Simulation summary

When AlCl* + * → Al* + Cl* on Ru(0001), with * a surface site is calculated with harmonic transition-state theory on RPBE//rev-vdW-DF2, the 200 °C forward rate constant, log10(k/s⁻¹) is 1.9, the 300 °C forward rate constant, log10(k/s⁻¹) is 3.7, the 400 °C forward rate constant, log10(k/s⁻¹) is 5.0, the common logarithm of the rate constant of the back reaction in s⁻¹ per site, at 300 °C and unit coverages is 9.8 and the log10 of the reactive sticking coefficient at 300 °C is 0.0.
We ran harmonic transition-state theory on rev-vdW-DF2 on the reaction MoF* → Mo* + F* on Mo(110) precovered with 10.7 F per nm² (1.12 nm² cell) (remark: this method missed its lab check on clean surfaces' barriers; the layer rearranges into a higher form than its reference, and a lower one may exist; the layer has a lower arrangement that the search missed; the saddle has no imaginary mode on a rigid slab) and found that its 200 °C forward rate constant, log10(k/s⁻¹) is 6.8, its 300 °C forward rate constant, log10(k/s⁻¹) is 7.7, its 400 °C forward rate constant, log10(k/s⁻¹) is 8.3 and its common logarithm of the rate constant of the back reaction in s⁻¹ per site, at 300 °C and unit coverages is 9.8.
When CHCO* → CH* + CO* on Rh(211) is calculated with harmonic transition-state theory on RPBE//rev-vdW-DF2, the 200 °C forward rate constant, log10(k/s⁻¹) is 10.8, the 300 °C forward rate constant, log10(k/s⁻¹) is 11.3, the 400 °C forward rate constant, log10(k/s⁻¹) is 11.7 and the common logarithm of the rate constant of the back reaction in s⁻¹ per site, at 300 °C and unit coverages is 0.7.
We ran harmonic transition-state theory on optB88-vdW//rev-vdW-DF2 on H scission step BHOC(CF₃)(CHC(CF₃)(O))* → BOC(CF₃)(CHC(CF₃)(O))* + H* on the (211) facet of Ir (remark: the same calculation in rev-vdW-DF2 missed its lab check on barriers) and found that its 200 °C forward rate constant, log10(k/s⁻¹) is 8.0, its 300 °C forward rate constant, log10(k/s⁻¹) is 9.0, its 400 °C forward rate constant, log10(k/s⁻¹) is 9.7 and its common logarithm of the rate constant of the back reaction in s⁻¹ per site, at 300 °C and unit coverages is -0.4.
We ran harmonic transition-state theory on RPBE//rev-vdW-DF2 on the formation of MoOCl* and N* from MoONCl* on the Mo/N-terminated β-Mo₂N(001) slab and found that its 200 °C forward rate constant, log10(k/s⁻¹) is -0.6, its 300 °C forward rate constant, log10(k/s⁻¹) is 1.8, its 400 °C forward rate constant, log10(k/s⁻¹) is 3.4 and its common logarithm of the rate constant of the back reaction in s⁻¹ per site, at 300 °C and unit coverages is 1.9.